a Mg2FeGa3(10-10) slab (P63/mmc) (4.5 Å thick) was studied in GGA-PBEsol, where its work function equals 3.9 eV. The (110) surface of Hf4MoPd (P4/mmm) (11.7 Å film) was studied in optB88-vdW, where its work function equals 4.4 eV. An atomically thin sheet of MnPdTe2 (R3m) (2-layer slab) was studied in LDA (remark: doubtful), where its work function equals 5.0 eV. a TiAu2(101) slab (I4/mmm) (12.7 Å thick) was studied in HISS (remark: doubtful), where its work function equals 4.8 eV. a L21 NbNi2Sn(110) slab (6.5 Å thick) was studied in HSE12s, where its work function equals 4.7 eV. a Ru2Ir3Zn(110) slab (P4/mmm) (7.6 Å thick) was studied in r²SCAN+SOC, where its work function equals 5.2 eV. Within HSE, the (11-20) surface of Hf2AlC MAX phase (P63/mmc) (4.9 Å film) is found to have a work function of 3.6 eV. a Hf2Nb2CN2(010) slab (Imm2) (6.7 Å thick) was studied in GGA-PBEsol, where its work function equals 3.2 eV. a TiIrAu(100) slab (C2/m) (13.1 Å thick) was studied in r²SCAN+SOC, where its work function equals 4.8 eV. a BaZn2Bi2(10-11) slab (P-3m1) (10.8 Å thick) was studied in GGA-PBEsol, where its work function equals 3.7 eV. a Hf2Co3Al(10-10) slab (P63/mmc) (4.3 Å thick) was studied in r²SCAN (remark: doubtful: the cells may be in different spin or electronic states, so their differences needn't come from the stated change), where its work function equals 3.7 eV. a Zr3TiN4(100) slab (I4/mmm) (4.5 Å thick) was studied in LDA, where its work function equals 2.9 eV. Within GGA-PBEsol, an Au3Sn2Sb(001) slab (C2/c) (9.5 Å thick) is found to have a work function of 4.3 eV. a Nb2Si(100) slab (I4/mcm) (6.1 Å thick) was studied in MVS, where its work function equals 3.5 eV. The (001) surface of YScSn (P4/nmm) (8.1 Å film) was studied in BEEF-vdW, where its work function equals 3.2 eV. a SrMg5In2(010) slab (Immm) (13.0 Å thick) was studied in optB86b-vdW, where its work function equals 3.6 eV. Within HSEsol, a Ca2LaNi(110) slab (P4mm) (10.0 Å thick) is found to have a work function of 2.9 eV. A sheet of Ti2SbTe2 (R-3m) (3 layers) was studied in HSEsol, where its work function equals 4.8 eV. Within r²SCAN+SOC, a LaAu6(010) slab (C2/c) (7.8 Å thick) is found to have a work function of 4.1 eV. Within r²SCAN+SOC, the (110) surface of PtCu2Al (F-43m) (6.3 Å film) is found to have a work function of 4.9 eV. Within r²SCAN+rVV10, an atomically thin sheet of CoPtSe4 (P2/m) (1-layer) is found to have a work function of 5.8 eV. a CaRuGa2(11-20) slab (R-3m) (6.3 Å thick) was studied in HSE, where its work function equals 3.9 eV. Within AM05, the (001) surface of Au5Cu6Zn (Immm) (11.8 Å film) is found to have a work function of 4.5 eV. A (10-10)-oriented slab of BaRh2In (approximately 12 Å thick, indexed in the ordered unit cell, with Cu on the outermost Rh sites) was studied in HSE12, where its work function equals 3.2 eV. a CrRu2(001) slab (C2/m) (12.0 Å thick) was studied in BEEF-vdW, where its work function equals 5.0 eV. Within r²SCAN, a V2MoSi(110) slab (Ama2) (3.8 Å thick) is found to have a work function of 4.1 eV. Within HSE, a LaC8(10-11) slab (P6/mmm) (9.5 Å thick) is found to have a work function of 1.7 eV. Within HSEsol+SOC, the (100) surface of Y2ZrP3 (I4/mmm) (7.7 Å film) is found to have a work function of 3.6 eV. The (010) surface of TiTaMo3 (Fmm2) (9.1 Å film) was studied in r²SCAN+SOC, where its work function equals 4.7 eV. Within LDA, an IrSn4(100) slab (P4/nbm) (9.5 Å thick) is found to have a work function of 4.5 eV. Within r²SCAN, an Ir2CoZn(110) slab (P4mm) (7.6 Å thick) (remark: doubtful) is found to have a work function of 5.0 eV. A sheet of Zr2TiSe3Te3 (Cm) (1 layer) was studied in rVV10, where its work function equals 5.1 eV.